First-principles data

r²SCAN + spin-orbit coupling run on RuYLiH6 (space group F-43m, #216) finished: VB split-off energy = 0.15 eV, spin-splitting energy ΔE (VB) = 70 meV, conduction-band spin splitting = 0.00 meV, CB spin-splitting coefficient α = 0.06 eV Å
r²SCAN + spin-orbit coupling run on ZnSr2As2 (space group Cmc21, #36) finished: VB split-off energy = 0.22 eV, spin-splitting energy ΔE (VB) = 0.00 meV, valence-band spin-splitting coefficient α = 0.14 eV Å, conduction-band spin splitting = 0.00 meV, CB spin-splitting coefficient α = 0.12 eV Å
r²SCAN + spin-orbit coupling run on C20H20N10NiO2S4 (space group P-1, #2) finished: VB split-off energy = 0.15 eV, spin-splitting energy ΔE (VB) = 0.00 meV, valence-band spin-splitting coefficient α = 0.00 eV Å, conduction-band spin splitting = 0.00 meV, CB spin-splitting coefficient α = 0.00 eV Å
r²SCAN + spin-orbit coupling run on MoCaSrBaO6 (space group F-43m, #216) finished: VB split-off energy = 0.018 eV, spin-splitting energy ΔE (VB) = 0.00 meV, conduction-band spin splitting = 0.00 meV
r²SCAN + spin-orbit coupling run on Hg3FrCl7 (space group C2/m, #12) finished: VB split-off energy = 0.094 eV, spin-splitting energy ΔE (VB) = 0.00 meV, valence-band spin-splitting coefficient α = 0.00 eV Å, conduction-band spin splitting = 0.00 meV, CB spin-splitting coefficient α = 0.00 eV Å
r²SCAN + spin-orbit coupling run on Ca2SeS (space group R-3m, #166) finished: VB split-off energy = 0.28 eV, spin-splitting energy ΔE (VB) = 0.00 meV, valence-band spin-splitting coefficient α = 0.00 eV Å, conduction-band spin splitting = 0.00 meV, CB spin-splitting coefficient α = 0.00 eV Å
r²SCAN + spin-orbit coupling run on ScSiTe3 (space group P-31m, #162) finished: VB split-off energy = 0.80 eV, spin-splitting energy ΔE (VB) = 0.00 meV, valence-band spin-splitting coefficient α = 0.00 eV Å, conduction-band spin splitting = 0.00 meV, CB spin-splitting coefficient α = 0.00 eV Å
r²SCAN + spin-orbit coupling run on AgCu2PSe4 (space group I-42m) finished: VB split-off energy = 0.13 eV, spin-splitting energy ΔE (VB) = 17 meV, valence-band spin-splitting coefficient α = 0.37 eV Å, conduction-band spin splitting = 0.00 meV
r²SCAN + spin-orbit coupling run on ZrHfSe4 (space group C2/m, #12) finished: VB split-off energy = 0.50 eV, spin-splitting energy ΔE (VB) = 0.00 meV, valence-band spin-splitting coefficient α = 0.00 eV Å, conduction-band spin splitting = 0.00 meV, CB spin-splitting coefficient α = 0.00 eV Å
r²SCAN + spin-orbit coupling run on CsNa2PSe4 (space group I-42m) finished: VB split-off energy = 0.20 eV, spin-splitting energy ΔE (VB) = 0.00 meV, valence-band spin-splitting coefficient α = 0.07 eV Å, conduction-band spin splitting = 0.00 meV
r²SCAN + spin-orbit coupling run on LaCa2NaSe4 (space group P2/m, #10) finished: VB split-off energy = 0.36 eV, spin-splitting energy ΔE (VB) = 0.00 meV, valence-band spin-splitting coefficient α = 0.00 eV Å, conduction-band spin splitting = 0.00 meV, CB spin-splitting coefficient α = 0.00 eV Å
r²SCAN + spin-orbit coupling run on Cu12Ba4Rb6Se13 (space group Im-3, #204) finished: VB split-off energy = 0.098 eV, spin-splitting energy ΔE (VB) = 0.00 meV, valence-band spin-splitting coefficient α = 0.00 eV Å, conduction-band spin splitting = 0.00 meV, CB spin-splitting coefficient α = 0.00 eV Å
r²SCAN + spin-orbit coupling run on Lu2ZnSe4 (space group Fd-3m) finished: VB split-off energy = 0.44 eV, spin-splitting energy ΔE (VB) = 0.00 meV, valence-band spin-splitting coefficient α = 0.00 eV Å, conduction-band spin splitting = 0.00 meV, CB spin-splitting coefficient α = 0.00 eV Å
r²SCAN + spin-orbit coupling run on AlScLa2S6 (space group P21/c, #14) finished: VB split-off energy = 0.14 eV, spin-splitting energy ΔE (VB) = 0.00 meV, valence-band spin-splitting coefficient α = 0.00 eV Å, conduction-band spin splitting = 0.00 meV, CB spin-splitting coefficient α = 0.00 eV Å
r²SCAN + spin-orbit coupling run on Ca5GaBr5 (space group C2/m) finished: VB split-off energy = 0.069 eV, spin-splitting energy ΔE (VB) = 0.00 meV, valence-band spin-splitting coefficient α = 0.00 eV Å, conduction-band spin splitting = 0.00 meV, CB spin-splitting coefficient α = 0.00 eV Å
r²SCAN + spin-orbit coupling run on IrRbFr2F6 (space group Fm-3m, #225) finished: VB split-off energy = 0.76 eV, spin-splitting energy ΔE (VB) = 0.00 meV, valence-band spin-splitting coefficient α = 0.00 eV Å, conduction-band spin splitting = 0.00 meV, CB spin-splitting coefficient α = 0.00 eV Å